Formula; Case; Functional; Remark; Electric quadrupole coupling constant C_Q of the O-17 nucleus [MHz]
a-InGaZnO4 (cooling rate 270 K/ps); O atom (bonded to 1 In and 2 Ga at 1.90 to 2.17 Å), defect-free quenched configuration #5; r²SCAN with semicore states; "such values missed their lab check; a learned potential made the glass"; 3.57